DFT results

polar orthorhombic (Pca21) ZrO2 with Ca on 6.25% of the cation sites and compensating vacancies on 3.12% of the O sites, clamped to the polar phase's (001) plane at +2% biaxial strain, in its own lowest orientation, one quasi-random Zr30Ca2O62 cell / HSE06 on r2SCAN+rVV10 geometries (remark: not checked against measurements; the polar phase is strongly distorted) / offset of the highest occupied level from that of the polar Pca2_1 film, aligned at the anions -0.02 eV / conduction band edge relative to that of the polar Pca21 film, with levels aligned at the anions -0.06 eV